Calculated properties

Task: estimate the HSE06 hybrid DFT result for a hydrogen–hafnium defect pair (H_i–Hf_Al) in corundum (Al2O3) (charge -1, spin 1/2, about C1 symmetry, nucleus: Al with 6 O at 1.83 to 2.00 Å, 2.89 Å from the atom with the most spin).
Answer: ²⁷Al nuclear quadrupole coupling constant (NQCC) -4.75 MHz, η 0.38, Voronoi atomic spin population ρ 0.006 electrons, spin-up minus spin-down s occupation in the atom's PAW sphere 0.002 electrons and d contribution to the site's PAW-sphere spin magnetisation 0.002 electrons

Q: What does PBEsol on HSE06 geometries give for Mn on Al's site in wurtzite AlN [P63mc] (charge +1, spin 3/2, about Cs symmetry, nucleus: Al with 4 N at 1.87 to 1.94 Å, 3.05 Å from the atom with the most spin, mean of 2 alike)?
A: The ²⁷Al nuclear quadrupole coupling constant (NQCC) is 5.83 MHz and the Voronoi atomic spin population ρ is 0.007 electrons.